Calculated properties

optPBE-vdW run on YNi4GaAl2 (R-3m) (remark: doubtful: it includes the strain energy of another functional's geometry) finished: E_form = -0.52 eV/atom
PBEsol run on Ta2TiC3 (P-3m1), N substituting for C (site 4 of 4), 1 in 24 finished: substitution energy E_sub = -1.06 eV
HSE06 run on tetragonal HfZrAg (P4/nmm), Au_Ag defect, 1 out of 8 finished: near-Fermi-level density of states (DOS, window half-width ≈ 0.4 eV) = 0.748 states/eV per atom
HSE06 run on orthorhombic Hf3Ru4Ge (Pmmm), Si_Ge defect, 1 out of 4 (remark: doubtful: it includes the strain energy of another functional's geometry) finished: substitution energy E_sub = -0.45 eV
r²SCAN run on rhombohedral ordered CdS0.2Se0.6Te0.2(11-20) surface (R3m), 6.5 Å slab finished: VBM depth below vacuum = 5.81 eV
PBEsol run on orthorhombic Au3Sn2(010) surface (Fdd2), 10.4 Å slab finished: vacuum work function = 4.41 eV
r2SCAN+SOC run on tetragonal Ti2IrGe2(100) surface (P4/mnc), 12.8 Å slab finished: vacuum work function = 3.97 eV
r2SCAN+SOC run on Y2AgGe2 (P4/mbm), neutral N interstitial, 30-atom cell finished: near-Fermi-level density of states (DOS, window half-width ≈ 0.4 eV) = 0.355 states/eV per atom
r2SCAN+D3(BJ)-ATM run on orthorhombic ScCuB (Cmcm) finished: volume = 12.3 Å³ per atom
PET-MAD-S 1.6 (machine-learned potential) run on tetragonal CaYPd5Si2 (P4/mmm), Sc_Y defect, 1 out of 4 finished: substitution energy E_sub = 0.71 eV
r²SCAN run on InGa2P3 (R3), neutral P-on-Ga antisite (site 1 of 2), 24-atom cell, from the pure elements finished: formation energy = 2.63 eV
r²SCAN run on trigonal TaNb3V2C3 (P3m1), Vac_Ta (q = 0) defect, 36-atom host supercell finished: near-Fermi-level density of states (DOS, window half-width ≈ 0.4 eV) = 0.536 states/eV per atom